Q: What does r2SCAN meta-GGA give for KNbWO6 [P41, no. 76]?
A: The net magnetization is 0.0 μB per atom.

Task: estimate the r2SCAN meta-GGA result for LiAlO2 (lithium aluminate) [I-42d, no. 122].
Answer: net magnetization 0.0 μB per atom

Q: What does r2SCAN meta-GGA give for YBC [Cmcm, no. 63]?
A: The net magnetization is 0.0 μB per atom.

Task: estimate the DFT (PBE) result for TlGaSe2 [I4/mcm].
Answer: net magnetization 0.0 μB per atom

Task: estimate the r2SCAN meta-GGA result for Ca3Ni2Cu2Si4 [Immm, no. 71].
Answer: net magnetization 0.0 μB per atom

Q: What does r2SCAN meta-GGA give for CaScZrN3 [P3m1]?
A: The net magnetization is 0.0 μB per atom.

Task: estimate the r²SCAN+rVV10 result for Cs2HgPdCl6 [I4/mmm, no. 139].
Answer: net magnetization 0.0 μB per atom

Q: What does DFT (PBE) give for GdS2 (gadolinium disulfide) [P21/c, no. 14]?
A: The net magnetization is 0.0 μB per atom.

Task: estimate the r2SCAN meta-GGA result for ZrTiB2 [Pmn21].
Answer: net magnetization 0.0 μB per atom

Q: What does PBE+U give for Mn2VO5 [C2/c, no. 15] (remark: the magnetic order is undecided)?
A: The net magnetization is 0.0 μB per atom.

Task: estimate the r2SCAN meta-GGA result for Sr(OH)Cl·H2O [Cm, no. 8].
Answer: net magnetization 0.0 μB per atom

Task: estimate the HSE06+D3 result for KCuGa2Ge2 [R-3m, no. 166].
Answer: net magnetization 0.0 μB per atom